Relaxed structures from a DFT study of SiH4 adsorbed on Ni-terminated δ-Ni2Si(100) (axes b < a < c) precovered with 5.7 Cl per nm²

They can include metastable forms and reference structures, such as a clean host or a free molecule. Learned potentials proposed many of the starting structures, and made any amorphous part.

A slab (Cl6H4Ni48Si25), relaxed in rev-vdW-DF2 with the first 32 atoms held:
83
Lattice="10.2355 0 0 -0.551 10.2207 0 0 0 27.5" pbc="T T F"
Ni 0.311 1.679 6
Ni 7.85 4.234 6
Ni 5.154 6.789 6
Ni 2.457 9.344 6
Ni 4.737 0.949 6.646
Ni 2.041 3.504 6.646
Ni 9.58 6.059 6.646
Ni 6.883 8.614 6.646
Si 9.008 0.055 6.872
Si 6.311 2.61 6.872
Si 3.615 5.165 6.872
Si 0.918 7.72 6.872
Si 2.542 1.332 7.232
Si -0.155 3.887 7.232
Si 7.384 6.443 7.232
Si 4.687 8.998 7.232
Ni 8.507 2.226 7.459
Ni 5.81 4.782 7.459
Ni 3.114 7.337 7.459
Ni 0.417 9.892 7.459
Ni 6.777 0.401 8.104
Ni 4.081 2.956 8.104
Ni 1.384 5.511 8.104
Ni 8.923 8.067 8.104
Ni 0.762 2.154 8.508
Ni 8.3 4.709 8.508
Ni 5.604 7.264 8.508
Ni 2.907 9.819 8.508
Ni 9.268 0.329 9.154
Ni 6.571 2.884 9.154
Ni 3.874 5.439 9.154
Ni 1.178 7.994 9.154
Si 4.988 1.209 9.308
Si 2.291 3.768 9.302
Si 9.83 6.323 9.302
Si 7.13 8.879 9.307
Si 8.763 2.497 9.738
Si 6.051 5.02 9.786
Si 3.362 7.599 9.769
Si 0.642 10.146 9.785
Ni 2.778 1.581 9.9
Ni 0.092 4.148 9.919
Ni 7.62 6.692 9.9
Ni 4.933 9.257 9.954
Ni 1.809 5.96 10.539
Ni 7.234 0.883 10.559
Ni 4.499 3.399 10.562
Ni 9.342 8.509 10.562
Ni 5.208 6.809 11.021
Ni 2.474 9.4 11.021
Ni 0.292 1.693 11.08
Ni 7.866 4.215 11.081
Ni 2.018 3.435 11.536
Ni 9.512 6.033 11.535
Ni 4.681 0.94 11.554
Ni 6.877 8.557 11.554
Si 3.548 5.105 11.941
Si 0.862 7.65 11.941
Si 8.941 0.02 11.982
Si 6.28 2.541 11.981
Ni 3.077 7.298 12.231
Si 2.496 1.277 12.276
Si -0.194 3.847 12.261
Si 7.331 6.394 12.275
Si 4.71 9.021 12.336
Ni 5.766 4.732 12.353
Ni 0.37 9.845 12.354
Ni 8.489 2.208 12.546
Ni 6.786 0.41 12.903
Ni 1.363 5.49 12.876
Ni 4.101 2.967 13.024
Ni 8.933 8.088 13.024
H 8.847 2.582 14.016
Cl 3.871 8.14 14.211
H 6.581 0.189 14.425
Cl 2.891 1.665 14.443
Cl 7.7 6.807 14.442
Cl 5.107 4.418 14.503
Cl 0.086 9.174 14.504
Cl 0.416 4.489 14.554
Si 7.758 1.438 14.673
H 8.731 0.69 15.512
H 6.953 2.371 15.506

A slab (Cl6H4Ni48Si25), relaxed in rev-vdW-DF2 with the first 32 atoms held:
83
Lattice="10.2355 0 0 -0.551 10.2207 0 0 0 27.5" pbc="T T F"
Ni 0.311 1.679 6
Ni 7.85 4.234 6
Ni 5.154 6.789 6
Ni 2.457 9.344 6
Ni 4.737 0.949 6.646
Ni 2.041 3.504 6.646
Ni 9.58 6.059 6.646
Ni 6.883 8.614 6.646
Si 9.008 0.055 6.872
Si 6.311 2.61 6.872
Si 3.615 5.165 6.872
Si 0.918 7.72 6.872
Si 2.542 1.332 7.232
Si -0.155 3.887 7.232
Si 7.384 6.443 7.232
Si 4.687 8.998 7.232
Ni 8.507 2.226 7.459
Ni 5.81 4.782 7.459
Ni 3.114 7.337 7.459
Ni 0.417 9.892 7.459
Ni 6.777 0.401 8.104
Ni 4.081 2.956 8.104
Ni 1.384 5.511 8.104
Ni 8.923 8.067 8.104
Ni 0.762 2.154 8.508
Ni 8.3 4.709 8.508
Ni 5.604 7.264 8.508
Ni 2.907 9.819 8.508
Ni 9.268 0.329 9.154
Ni 6.571 2.884 9.154
Ni 3.874 5.439 9.154
Ni 1.178 7.994 9.154
Si 4.983 1.217 9.285
Si 2.288 3.768 9.292
Si 9.83 6.321 9.291
Si 7.137 8.876 9.285
Si 8.757 2.491 9.741
Si 6.062 5.023 9.783
Si 3.368 7.605 9.766
Si 0.644 10.155 9.784
Ni 2.772 1.59 9.905
Ni 0.089 4.145 9.92
Ni 7.629 6.687 9.903
Ni 4.942 9.267 9.898
Ni 1.819 5.971 10.55
Ni 7.223 0.871 10.556
Ni 4.506 3.394 10.554
Ni 9.338 8.516 10.555
Ni 5.166 6.792 11.047
Ni 2.458 9.356 11.047
Ni 0.288 1.712 11.099
Ni 7.884 4.212 11.097
Ni 4.656 0.939 11.515
Ni 2.004 3.492 11.536
Ni 9.569 6.021 11.535
Ni 6.879 8.533 11.515
Si 3.576 5.133 11.89
Si 0.888 7.679 11.893
Si 6.26 2.518 11.978
Si 8.368 10.219 11.978
Si 4.667 8.976 12.194
Si 2.469 1.303 12.262
Si -0.204 3.835 12.288
Si 7.359 6.369 12.261
Ni 5.774 4.72 12.353
Ni 3.112 7.336 12.424
Ni 0.357 9.852 12.354
Ni 8.445 2.161 12.535
Ni 6.719 0.34 12.89
Ni 4.082 2.975 13.004
Ni 1.448 5.578 12.999
Ni 8.944 8.067 13.005
H 8.74 2.474 14.046
H 6.485 0.091 14.397
Cl 2.863 1.685 14.429
Cl 7.72 6.782 14.428
Cl 0.279 4.344 14.454
Cl 5.187 4.321 14.499
Cl 2.652 6.85 14.532
Cl -0.01 9.247 14.5
Si 7.675 1.348 14.678
H 8.631 0.581 15.516
H 6.858 2.263 15.516

A slab (Cl6H4Ni48Si25), relaxed in rev-vdW-DF2 with the first 32 atoms held:
83
Lattice="10.2355 0 0 -0.551 10.2207 0 0 0 27.5" pbc="T T F"
Ni 0.311 1.679 6
Ni 7.85 4.234 6
Ni 5.154 6.789 6
Ni 2.457 9.344 6
Ni 4.737 0.949 6.646
Ni 2.041 3.504 6.646
Ni 9.58 6.059 6.646
Ni 6.883 8.614 6.646
Si 9.008 0.055 6.872
Si 6.311 2.61 6.872
Si 3.615 5.165 6.872
Si 0.918 7.72 6.872
Si 2.542 1.332 7.232
Si -0.155 3.887 7.232
Si 7.384 6.443 7.232
Si 4.687 8.998 7.232
Ni 8.507 2.226 7.459
Ni 5.81 4.782 7.459
Ni 3.114 7.337 7.459
Ni 0.417 9.892 7.459
Ni 6.777 0.401 8.104
Ni 4.081 2.956 8.104
Ni 1.384 5.511 8.104
Ni 8.923 8.067 8.104
Ni 0.762 2.154 8.508
Ni 8.3 4.709 8.508
Ni 5.604 7.264 8.508
Ni 2.907 9.819 8.508
Ni 9.268 0.329 9.154
Ni 6.571 2.884 9.154
Ni 3.874 5.439 9.154
Ni 1.178 7.994 9.154
Si 4.995 1.209 9.287
Si 2.291 3.773 9.303
Si 9.825 6.324 9.284
Si 7.134 8.876 9.285
Si 8.755 2.497 9.762
Si 6.044 5.037 9.783
Si 3.368 7.602 9.761
Si 0.67 10.152 9.767
Ni 2.791 1.592 9.869
Ni 0.09 4.149 9.905
Ni 7.625 6.702 9.905
Ni 4.941 9.256 9.909
Ni 1.803 5.978 10.52
Ni 7.237 0.859 10.572
Ni 4.492 3.382 10.586
Ni 9.358 8.545 10.567
Ni 0.308 1.688 11.044
Ni 7.87 4.257 11.064
Ni 5.172 6.83 11.089
Ni 2.479 9.357 11.077
Ni 4.764 0.894 11.525
Ni 9.533 6.071 11.527
Ni 6.888 8.603 11.532
Ni 2.018 3.473 11.558
Si 8.998 0.034 11.938
Si 6.308 2.558 11.902
Si 3.546 5.121 11.895
Si 0.872 7.693 11.915
Si 2.537 1.312 12.142
Si -0.164 3.905 12.229
Ni 5.751 4.719 12.327
Si 7.341 6.403 12.26
Si 4.68 8.934 12.268
Ni 3.064 7.293 12.393
Ni 8.519 2.229 12.463
Ni 0.426 9.895 12.459
Ni 1.355 5.509 12.923
Ni 6.854 0.41 13.029
Ni 8.974 8.106 13.022
Ni 4.074 2.8 13.088
H 4.419 1.672 14.123
Cl 7.766 6.768 14.416
Cl 5.13 9.269 14.448
Cl 5.115 4.447 14.45
Cl 2.367 6.695 14.506
Cl 7.916 1.769 14.567
Cl -0.158 9.408 14.565
H 2.346 2.965 15.337
H 2.782 0.554 15.437
Si 3.392 1.906 15.359
H 4.391 2.139 16.434
